Calculated properties

According to scalar-relativistic r2SCAN, an isolated neutral N–Rb atom pair (lowest state identified, atoms colliding head-on, vs. initial relative kinetic energy) (remark: not checked against measurements) has a distance of closest approach r0 at E = 1000 eV of 0.4079 Å and a distance of closest approach r0 at E = 3000 eV of 0.2601 Å.

According to scalar-relativistic CCSD(T), an isolated neutral P–As atom pair (lowest state identified, atoms colliding head-on, vs. initial relative kinetic energy) (remark: not checked against measurements) has a distance of closest approach r0 at E = 1000 eV of 0.4991 Å and a distance of closest approach r0 at E = 3000 eV of 0.3287 Å.

According to scalar-relativistic Hartree-Fock, an isolated neutral Cd–Hg atom pair (lowest state identified, atoms colliding head-on, vs. initial relative kinetic energy) (remark: not checked against measurements) has a distance of closest approach r0 at E = 1000 eV of 0.761 Å and a distance of closest approach r0 at E = 3000 eV of 0.559 Å.

According to scalar-relativistic MP2, an isolated neutral Sc–Ir atom pair (lowest state identified, atoms colliding head-on, vs. initial relative kinetic energy) (remark: not checked against measurements; lacks spin-orbit coupling, which matters here; far from CCSD(T), as second order isn't enough) has a distance of closest approach r0 at E = 1 eV of 1.525 Å, a distance of closest approach r0 at E = 3 eV of 1.492 Å and a distance of closest approach r0 at E = 10 eV of 1.406 Å.

According to scalar-relativistic Hartree-Fock, an isolated pair of neutral Fe and Te atoms (lowest electronic state found, head-on collision, by centre-of-mass energy) (remark: not checked against measurements) has a distance of closest approach r0 at E = 1000 eV of 0.620 Å and a distance of closest approach r0 at E = 3000 eV of 0.4448 Å.

At the scalar-relativistic MP2 level, an isolated neutral Cu–Pd atom pair (lowest state identified, atoms colliding head-on, vs. initial relative kinetic energy) (remark: not checked against measurements) shows a distance of closest approach r0 at E = 10 eV of 1.545 Å and a distance of closest approach r0 at E = 100 eV of 1.064 Å.

According to scalar-relativistic r2SCAN, an isolated neutral Ru–I atom pair (lowest state identified, atoms colliding head-on, vs. initial relative kinetic energy) (remark: not checked against measurements) has a distance of closest approach r0 at E = 1 eV of 1.950 Å, a distance of closest approach r0 at E = 3 eV of 1.873 Å, a distance of closest approach r0 at E = 10 eV of 1.712 Å, a distance of closest approach r0 at E = 30 eV of 1.502 Å, a distance of closest approach r0 at E = 100 eV of 1.230 Å and a distance of closest approach r0 at E = 300 eV of 0.973 Å.

At the scalar-relativistic PBE0 level, an isolated pair of neutral Li and Pd atoms (lowest electronic state found, head-on collision, by centre-of-mass energy) (remark: not checked against measurements) shows a distance of closest approach r0 at E = 1000 eV of 0.3231 Å and a distance of closest approach r0 at E = 3000 eV of 0.1903 Å.

According to scalar-relativistic Hartree-Fock, an isolated neutral K–Sn atom pair (lowest state identified, atoms colliding head-on, vs. initial relative kinetic energy) (remark: not checked against measurements) has a distance of closest approach r0 at E = 1 eV of 2.442 Å, a distance of closest approach r0 at E = 3 eV of 2.213 Å, a distance of closest approach r0 at E = 10 eV of 1.826 Å, a distance of closest approach r0 at E = 30 eV of 1.480 Å, a distance of closest approach r0 at E = 100 eV of 1.134 Å and a distance of closest approach r0 at E = 300 eV of 0.845 Å.

At the scalar-relativistic LDA level, an isolated neutral Na–Te atom pair (lowest state identified, atoms colliding head-on, vs. initial relative kinetic energy) (remark: not checked against measurements) shows a distance of closest approach r0 at E = 1000 eV of 0.515 Å and a distance of closest approach r0 at E = 3000 eV of 0.3452 Å.

According to scalar-relativistic r2SCAN, an isolated pair of neutral Zr and La atoms (lowest electronic state found, head-on collision, by centre-of-mass energy) (remark: not checked against measurements) has a distance of closest approach r0 at E = 300 eV of 0.968 Å, a distance of closest approach r0 at E = 1000 eV of 0.706 Å and a distance of closest approach r0 at E = 3000 eV of 0.507 Å.

According to scalar-relativistic Hartree-Fock, an isolated neutral He–Be atom pair (lowest state identified, atoms colliding head-on, vs. initial relative kinetic energy) (remark: not checked against measurements) has a distance of closest approach r0 at E = 1000 eV of 0.0790 Å.

At the scalar-relativistic Hartree-Fock level, an isolated neutral Ru–Hg atom pair (lowest state identified, atoms colliding head-on, vs. initial relative kinetic energy) (remark: not checked against measurements) shows a distance of closest approach r0 at E = 1000 eV of 0.744 Å and a distance of closest approach r0 at E = 3000 eV of 0.545 Å.

According to scalar-relativistic MP2, an isolated pair of neutral Cl atoms (lowest electronic state found, head-on collision, by centre-of-mass energy) (remark: not checked against measurements; less sure, as one determinant describes the pair poorly) has a distance of closest approach r0 at E = 3000 eV of 0.2782 Å.

According to scalar-relativistic ωB97M-V, an isolated neutral Ag–Tl atom pair (lowest state identified, atoms colliding head-on, vs. initial relative kinetic energy) (remark: not checked against measurements) has a distance of closest approach r0 at E = 300 eV of 1.016 Å, a distance of closest approach r0 at E = 1000 eV of 0.759 Å and a distance of closest approach r0 at E = 3000 eV of 0.558 Å.

According to scalar-relativistic LDA, an isolated pair of neutral N and Mo atoms (lowest electronic state found, head-on collision, by centre-of-mass energy) (remark: not checked against measurements) has a distance of closest approach r0 at E = 1000 eV of 0.4185 Å and a distance of closest approach r0 at E = 3000 eV of 0.2717 Å.

At the scalar-relativistic PBE0 level, an isolated neutral F–Hg atom pair (lowest state identified, atoms colliding head-on, vs. initial relative kinetic energy) (remark: not checked against measurements) shows a distance of closest approach r0 at E = 1 eV of 1.637 Å, a distance of closest approach r0 at E = 3 eV of 1.549 Å, a distance of closest approach r0 at E = 10 eV of 1.391 Å, a distance of closest approach r0 at E = 30 eV of 1.200 Å, a distance of closest approach r0 at E = 100 eV of 0.956 Å and a distance of closest approach r0 at E = 300 eV of 0.732 Å.

According to scalar-relativistic LDA, an isolated pair of neutral Mg and Si atoms (lowest electronic state found, head-on collision, by centre-of-mass energy) (remark: not checked against measurements) has a distance of closest approach r0 at E = 1000 eV of 0.365 Å and a distance of closest approach r0 at E = 3000 eV of 0.2247 Å.

At the scalar-relativistic r2SCAN level, an isolated neutral Ar–Sb atom pair (lowest state identified, atoms colliding head-on, vs. initial relative kinetic energy) (remark: not checked against measurements) shows a distance of closest approach r0 at E = 1 eV of 2.645 Å, a distance of closest approach r0 at E = 3 eV of 2.166 Å, a distance of closest approach r0 at E = 10 eV of 1.758 Å, a distance of closest approach r0 at E = 30 eV of 1.455 Å, a distance of closest approach r0 at E = 100 eV of 1.130 Å and a distance of closest approach r0 at E = 300 eV of 0.843 Å.

At the scalar-relativistic LDA level, an isolated neutral Mg–Au atom pair (lowest state identified, atoms colliding head-on, vs. initial relative kinetic energy) (remark: not checked against measurements) shows a distance of closest approach r0 at E = 1 eV of 1.810 Å, a distance of closest approach r0 at E = 3 eV of 1.711 Å, a distance of closest approach r0 at E = 10 eV of 1.523 Å, a distance of closest approach r0 at E = 30 eV of 1.297 Å, a distance of closest approach r0 at E = 100 eV of 1.031 Å and a distance of closest approach r0 at E = 300 eV of 0.787 Å.

At the scalar-relativistic r2SCAN level, an isolated pair of neutral B and Sr atoms (lowest electronic state found, head-on collision, by centre-of-mass energy) (remark: not checked against measurements) shows a distance of closest approach r0 at E = 1 eV of 1.825 Å, a distance of closest approach r0 at E = 3 eV of 1.644 Å, a distance of closest approach r0 at E = 10 eV of 1.346 Å, a distance of closest approach r0 at E = 30 eV of 1.082 Å, a distance of closest approach r0 at E = 100 eV of 0.815 Å and a distance of closest approach r0 at E = 300 eV of 0.575 Å.

According to scalar-relativistic Hartree-Fock, an isolated neutral Br–Bi atom pair (lowest state identified, atoms colliding head-on, vs. initial relative kinetic energy) (remark: not checked against measurements; lacks spin-orbit coupling, which matters here) has a distance of closest approach r0 at E = 1 eV of 2.128 Å, a distance of closest approach r0 at E = 3 eV of 2.013 Å, a distance of closest approach r0 at E = 10 eV of 1.802 Å, a distance of closest approach r0 at E = 30 eV of 1.549 Å and a distance of closest approach r0 at E = 100 eV of 1.239 Å.

According to scalar-relativistic r2SCAN, an isolated neutral He–Zn atom pair (lowest state identified, atoms colliding head-on, vs. initial relative kinetic energy) (remark: not checked against measurements) has a distance of closest approach r0 at E = 1 eV of 1.811 Å, a distance of closest approach r0 at E = 3 eV of 1.399 Å, a distance of closest approach r0 at E = 10 eV of 1.052 Å, a distance of closest approach r0 at E = 30 eV of 0.802 Å, a distance of closest approach r0 at E = 100 eV of 0.555 Å and a distance of closest approach r0 at E = 300 eV of 0.3697 Å.

According to scalar-relativistic CCSD(T), an isolated neutral He–Mn atom pair (lowest state identified, atoms colliding head-on, vs. initial relative kinetic energy) (remark: not checked against measurements) has a distance of closest approach r0 at E = 1 eV of 1.874 Å, a distance of closest approach r0 at E = 3 eV of 1.416 Å, a distance of closest approach r0 at E = 10 eV of 1.071 Å, a distance of closest approach r0 at E = 30 eV of 0.800 Å, a distance of closest approach r0 at E = 100 eV of 0.541 Å and a distance of closest approach r0 at E = 300 eV of 0.3656 Å.